r2SCAN predicts that Ag2MgSn [P4/mmm] has a real permittivity ε′ at 633 nm of -1.6 and an Im(ε) at 633 nm of 31.
r2SCAN+rVV10 predicts that LaRhBi2 [I4/mmm] has a distance between the nearest rhodium and bismuth atoms of 2.74 Å, a closest Bi–Bi contact distance of 3.27 Å and a distance between the nearest lanthanum and rhodium atoms of 3.31 Å.
r2SCAN gives copper ditelluride [Pa-3] a Cu 3d orbital occupancy per atom of 9.7, a normalized first moment of the occupied Cu 3d projected density of states about EF of -2.88 eV, a Te 5s orbital occupancy per atom of 1.9, a normalized first moment of the occupied Te 5s projected density of states about EF of -11.59 eV, a Te 5p orbital occupancy per atom of 4.3 and a normalized first moment of the occupied Te 5p projected density of states about EF of -3.33 eV.
r2SCAN predicts that Mo6Nb2W [C2/m] has a Nb 4d orbital occupancy per atom of 4.2, a normalized first moment of the occupied Nb 4d projected density of states about EF of -2.50 eV, a W 5d orbital occupancy per atom of 4.8, a normalized first moment of the occupied W 5d projected density of states about EF of -2.70 eV, a Mo 4d orbital occupancy per atom of 5.2 and a normalized first moment of the occupied Mo 4d projected density of states about EF of -2.66 eV.